Calculated properties

a-InGaZnO4 (cooling rate 3 K/ps), O atom (bonded to 1 In, 1 Ga and 2 Zn; to 1 In, 1 Ga and 1 Zn without the defect; 3.96 Å from the defect) at interstitial H (charge -1; as H on metal; nearest metals Zn at 1.7 Å, Zn at 1.9 Å, In at 2.2 Å, Ga at 2.7 Å and Ga at 3.1 Å); r²SCAN (remark: such values missed their lab check; a learned potential made the glass; usually not the lowest form at this charge; includes a lasting rearrangement of the glass); electric quadrupole coupling constant C_Q of the O-17 nucleus -2.73 MHz; electric field gradient asymmetry parameter 0.82
diamond cubic elemental silicon (Fd-3m, No. 227), substitutional B impurity neighboring C at an interstitial site, charge -1, atom: C with 1 B at 1.48 Å and 2 Si at 1.83 Å, part of the defect; PBEsol ΔSCF on r2SCAN geometries (remark: such values missed their lab check; one k-point can split like atoms by about 0.3 eV); C 1s core-level shift with respect to C_Si in the 0 charge state -2.51 eV
zinc-blende indium monoantimonide (F-43m, No. 216), B at the Sb position, with the pure elements as reservoirs; rev-vdW-DF2 with HSE06 band edges (remark: an unsure finite-size correction; not checked against measurements); energy of defect formation with the Fermi level at the gap centre 2.44 eV; thermodynamically stable charge state at EF = E_VBM + Eg/2 -2 e
amorphous In-Ga-O with In:Ga = 1:1, In atom (bonded to 6 O; to 5 O without the defect; 3.22 Å from the defect) at an O vacancy holding one H (charge +1; as H on metal; the missing O was bonded to 1 In and 2 Ga; nearest metals Ga at 1.7 Å, In at 2.2 Å, Ga at 2.8 Å, In at 3.4 Å and Ga at 3.6 Å); r²SCAN (remark: such values missed their lab check, which had only other elements; a learned potential made the glass; includes a lasting rearrangement of the glass); ¹¹⁵In NQCC (C_Q) 253 MHz; electric field gradient asymmetry parameter 0.62
P42/nmc tetragonal ZrO2:N (3.12% of anion sites) with charge-compensating V_O (1.56% of O sites), clamped to the polar phase's (001) plane at +2% biaxial strain, in its own lowest orientation, Zr32O61N2 cell; LDA (remark: not checked against measurements; the tetragonal cell is distorted, and is tetragonal only on average); average ion-clamped dielectric constant ε∞ 5.33
Sr2Nb5O9 (P4/mmm, No. 123), r2SCAN structure; r2SCAN + Boltzmann transport with a constant mean free path (remark: not checked against measurements); orbital MR (B ⊥ I, Bλ = 100 T nm, three-axis average) 0.89 %; orbital MR (B ⊥ I, Bλ = 1000 T nm, three-axis average) 49 %; longitudinal orbital magnetoresistance Δρ/ρ at Bℓ = 100 T nm, averaged over three axes 0.12 %; longitudinal orbital magnetoresistance Δρ/ρ at Bℓ = 1000 T nm, averaged over three axes 1.1 %
free-standing rutile (P42/mnm) TiO2(001) slab with 10 cation layers, 2×2 cell, with 4 × (O replaced by NH) on each face per 84 Å² cell; PBEsol on r2SCAN+rVV10 geometries (remark: not checked against measurements; sensitive to the arrangement of H); magnitude of the vacuum potential step across the slab 0.02 eV
Y5S7 (C2/m, No. 12), r2SCAN structure, axes b < c < a; PBEsol + Boltzmann transport with a constant mean free path (remark: not checked against measurements); orbital MR (B ⊥ I, Bλ = 100 T nm, three-axis average) 0.90 %; orbital MR (B ⊥ I, Bλ = 1000 T nm, three-axis average) 46 %; longitudinal orbital magnetoresistance Δρ/ρ at Bℓ = 100 T nm, averaged over three axes 0.19 %; longitudinal orbital magnetoresistance Δρ/ρ at Bℓ = 1000 T nm, averaged over three axes 7.9 %
bare TiN(100) slab, MoCl5 adsorbed on a full inhibitor layer of trichloro(propyl)silane (bound by Si(nPr)Cl3 → SiC3H7Cl2* + Cl*; 1.7 per nm²), less one molecule per cell,, 1.78 nm² cell; optB88-vdW//r2SCAN+rVV10 (remark: not checked against measurements; its electronic state is in doubt); energy change on adsorption of the intact molecule (negative if bound) -5.29 eV
removal of NC4H8 from gaseous SiH3(NC4H8) to leave SiH3, ligand: pyrrolidino; PBE0-D3(BJ)//ωB97X-D3(BJ) (remark: not checked against measurements); 0 K bond dissociation energy 3.55 eV
amorphous Al2O3 with 7.2 OH per nm², full inhibitor layer of benzoic acid (bound by PhCOOH + OH* → C7H5O2* + H2O), 1.11 nm² cell, 4.5 molecules per nm²; r2SCAN+rVV10 (remark: this method missed its lab check on layers' densities and losses; one patch of a glass that a learned potential made; the slab has a lower form); reaction energy per molecule, averaged over the layer -0.68 eV; reaction energy for re-adsorption of the most weakly bound molecule -0.71 eV
clean (111) surface of rhodium, surface Rh atom (bonded to 9 Rh, and to Cl of the adsorbate; level with the adsorbate-free surface's top heavy atom; one of 3 alike) beside the adsorbed product of the step HfCl4 → HfCl3* + Cl*, coverage 1.01 per nm²; RPBE ΔSCF on r2SCAN+rVV10 geometries (remark: its lab check passed, but had no case like this; the product may have lower forms); Rh 3d5/2 BE (vs. EF, one-point calibration to experiment) 306.89 eV; EB(Rh 3d5/2) − EB(substrate Rh 3d5/2) -0.33 eV
gas-phase reaction HfCp2Cl2 + HOSiH2OSiH2OH → Hf(OSiH2OSiH2OH)CpCl2 + CpH, path: direct proton transfer from the second OH; second reactant: a molecular model of a pair of neighbouring silanols; surface modeled: silica; transition-state theory with Eckart tunneling on ωB97M-V//ωB97X-D3(BJ) (remark: not checked against measurements; part of the path wasn't followed, so the barrier may be higher; a far lower saddle may exist); log10 k_HPL at 100 °C (k in cm³/molecule/s) -22.8; log10 k_HPL at 200 °C (k in cm³/molecule/s) -21.7; log10 k_HPL at 300 °C (k in cm³/molecule/s) -21.0; log10 k_HPL at 400 °C (k in cm³/molecule/s) -20.4
ZrO2 (P42/nmc), interstitial Cr, with the pure elements as reservoirs; HSE06 (remark: a lower state may be missing; a hybrid suits this metal reservoir poorly; not checked against measurements); energy of defect formation with the Fermi level at the gap centre -0.05 eV; thermodynamically stable charge state at EF = E_VBM + Eg/2 3 e; defect formation energy of the +4 charge state for EF at the valence band edge -10.12 eV; defect formation energy of the +3 charge state for EF at the valence band edge -8.66 eV; defect formation energy of the +2 charge state for EF at the valence band edge -4.77 eV; defect formation energy of the +1 charge state for EF at the valence band edge -0.53 eV
Si0.5Ge0.5(100)-(2×1), with one H on each dimer atom, after replacing 3.3 H per nm² by Cl, 1.23 nm² cell; r2SCAN+rVV10 (remark: one random arrangement of the alloy); ⟨q_Bader⟩, added Cl, CN_Si = 1 -0.78 e; ⟨d(Cl–Si)⟩ for added Cl bonded to 1 Si 2.075 Å
cobalt disilicide (Fm-3m, No. 225), fluorite-type structure, in uniaxial strain normal to (111), lateral lattice held; PBEsol; true stress in tension at 1.2% strain 3.72 GPa; true stress in tension at 3% strain 8.68 GPa; true stress in tension at 6% strain 15.5 GPa; true stress in tension at 9% strain 19.3 GPa; true stress in tension at 12% strain 21.8 GPa; true stress in tension at 15% strain 25.2 GPa
complex of one oxygen vacancy and 2 hydrogen atoms near the a-HfO2/a-InGaZn4O7 interface, 0.9 Å into the amorphous InGaZn4O7 from interface 2; r²SCAN (remark: one site in one model; a nearby site is lower; a lower state of another sort isn't counted; not checked against measurements); EB (positive = exothermic binding) from 2 atomic H, same charge +1 on both sides of the reaction 4.20 eV
BaPtSi (P213, No. 198), r2SCAN structure; r2SCAN+SOC + Boltzmann transport with a constant relaxation time (remark: the same calculation in r2SCAN missed its lab check on Hall coefficients for a constant mean free path); low-field ordinary Hall constant at 295 K (positive if hole-like) 10.6 ×10⁻¹⁰ m³/C
4H-carborundum, carbon divacancy, 4H polytype, charge -1, spin 1/2, on the quasi-cubic site of C and the quasi-cubic site of C, about C1 symmetry, nucleus: C with 4 Si at 1.87 to 1.89 Å, 4.83 Å from the atom with the most spin; HSE06; ¹³C hyperfine tensor eigenvalue with the smallest absolute value 21.8 MHz; A(¹³C) principal value (second largest in magnitude) 21.9 MHz; principal ¹³C hyperfine coupling constant of largest magnitude 32.9 MHz; core spin-polarisation contribution to the ¹³C Fermi contact term -3.35 MHz
amorphous In-Zn-O with In:Zn = 2:1, Zn atom (bonded to 5 O at 1.96 to 2.07 Å), defect-free, quenched sample 2; r2SCAN with semicore states (remark: such values missed their lab check; a learned potential made the glass); ⁶⁷Zn quadrupolar coupling constant C_Q 10.8 MHz
beta-trisilicon tetranitride (P63/m, No. 176), Sb at the N position, on the N site with 3 Si neighbours at a mean 1.74 Å, net spin 0 μB at charge +2 and 1 μB at charge +1, in a metastable form at charge +2; r²SCAN (remark: it has rearranged away from the named sites; one charge is never the lowest (negative U); such energies were too low in their lab check); vertical emission energy for radiative capture of an electron by the defect in charge state +2 2.46 eV; vertical optical transition energy for electron ionization at q = +1 4.86 eV; vertical emission energy for radiative hole capture at charge state +1 0.13 eV; vertical photoionisation energy for hole release from charge state +2 2.52 eV
gas-phase negative ion formation via e⁻ + AsF3 → AsF2⁻ + F; ωB97M-V//ωB97X-D3(BJ) (remark: not checked against measurements); thermochemical reaction threshold ΔE(0 K) 3.80 eV
[MoOCl(OH)3(H2O)]⁻ anion in water, distorted octahedral, doublet; B3LYP-D4/C-PCM with no outer waters; highest normal-mode frequency (harmonic) 3836 cm-1
F* on Al/Co-terminated CoAl(110), 1.5 F atoms/nm², most stable site; rev-vdW-DF2; imaginary vibrational frequency of F in the fixed host (lowest of three modes) 78 cm⁻¹; F vibrational frequency (second highest of three modes, frozen lattice) 199 cm-1; highest of the three F normal-mode frequencies in a rigid host 421 cm-1